Formula	Space group	Theory	Compression modulus [GPa]
CdGa$_{2}$O$_{4}$	R3m	GFN1-xTB (tight binding)	51
MnFeNi2	P4/mmm	MEAM (force field)	169
Zn2SnGeO6	R3	rigid-ion Morse (force field)	165
Li$_{3}$NbTe$_{3}$S	R3m	PBEsol	9
ScGa2In3N6	C2/m	PET-OMAD-S+D3(BJ) (machine-learned potential)	208
Sn$_{3}$Si$_{2}$GeO$_{12}$	P2	MACE-MPA-0 (machine-learned potential)	32
SnGeSi2O8	C2	SevenNet-0 (machine-learned potential)	18
TiPtCuAl3	Amm2	MACE-MPA-0 (machine-learned potential)	135